Simulation summary

## LaB7C in P-6m2, No. 187
optPBE-vdW results
D(E) averaged from about 0.4 eV below to about 0.4 eV above EF: 0.395 states/eV per atom

## Mg-La-Pd compound MgLa2Pd2 in P4/mbm, No. 127, neutral missing Pd atom (v_{Pd}), 30-atom supercell
PBEsol results
D(E) averaged from about 0.4 eV below to about 0.4 eV above EF: 0.733 states/eV per atom

## Mn3Fe2Ge3 (manganese iron germanide) in P6_3/mcm, No. 193, Al on the Ge site (Al_{Ge}), 1-in-12 replacement
r2SCAN results
D(E) averaged from about 0.4 eV below to about 0.4 eV above EF: 0.469 states/eV per atom
electron spin polarization in an energy window around EF: -33.78 %
total magnetization of the cell: 54.7 Bohr magnetons
maximum atom-resolved spin moment: 3.424 Bohr magnetons

## D024 TiPd3 in P63/mmc, In substituting for Pd (site 2 of 2), 1 in 36
PBEsol results
D(E) averaged from about 0.4 eV below to about 0.4 eV above EF: 0.633 states/eV per atom

## Ru-Pt-Ni-Al compound RuPtNi3Al5 in P4mm, No. 99, Zn on the Al site (Zn_{Al}) (site 2 of 5), 1-in-20 replacement
PBEsol results
D(E) averaged from about 0.4 eV below to about 0.4 eV above EF: 0.427 states/eV per atom

## RuO2 in Pa-3, As substituting for Ru, 1 in 8
BEEF-vdW results
D(E) averaged from about 0.4 eV below to about 0.4 eV above EF: 0.605 states/eV per atom

## ZrHfCN in P3m1, No. 156, neutral missing Zr atom (v_{Zr}) (next to 3 C and 3 N), 32-atom supercell
r2SCAN results
D(E) averaged from about 0.4 eV below to about 0.4 eV above EF: 0.285 states/eV per atom

## Mg-Bi compound MgBi2 in C2/m, No. 12
HSE06 results
D(E) averaged from about 0.4 eV below to about 0.4 eV above EF: 0.378 states/eV per atom

## Ir-Rh compound Ir3Rh2 in I4/mmm, No. 139, neutral missing Rh atom (v_{Rh}), 25-atom supercell
optB88-vdW results
D(E) averaged from about 0.4 eV below to about 0.4 eV above EF: 1.131 states/eV per atom

## Mg2Ga2Al3 in C2/m, Si substituting for Ga, 1 in 8
HSE06 results
D(E) averaged from about 0.4 eV below to about 0.4 eV above EF: 0.246 states/eV per atom

## Ti-Cu-Ag compound Ti4Cu3Ag3 in Amm2, No. 38
r2SCAN+D3(BJ)-ATM results
remark: not the ground state
D(E) averaged from about 0.4 eV below to about 0.4 eV above EF: 0.669 states/eV per atom
electron spin polarization in an energy window around EF: 4.29 %
maximum atom-resolved spin moment: 0.712 Bohr magnetons

## Co-Fe-Al compound Co2FeAl in Fm-3m, No. 225, Cu on the Fe site (Cu_{Fe}), with 25% copper
optB86b-vdW results
D(E) averaged from about 0.4 eV below to about 0.4 eV above EF: 0.630 states/eV per atom
electron spin polarization in an energy window around EF: -19.50 %
total magnetization of the cell: 14.39 Bohr magnetons
maximum atom-resolved spin moment: 2.634 Bohr magnetons

## Mn-Co-Ni compound Mn2Co2Ni5 in C2/m, No. 12
PBEsol results
D(E) averaged from about 0.4 eV below to about 0.4 eV above EF: 1.458 states/eV per atom
electron spin polarization in an energy window around EF: -8.84 %
maximum atom-resolved spin moment: 2.750 Bohr magnetons

## Pt-Pd-Au compound Pt9Pd2Au in P4/mmm, No. 123
PBEsol results
D(E) averaged from about 0.4 eV below to about 0.4 eV above EF: 1.428 states/eV per atom

## Ir3SeSTe4 in Cm, No. 8
LDA results
D(E) averaged from about 0.4 eV below to about 0.4 eV above EF: 0.230 states/eV per atom

## Be2Hf in P6/mmm
HSE06 results
D(E) averaged from about 0.4 eV below to about 0.4 eV above EF: 0.412 states/eV per atom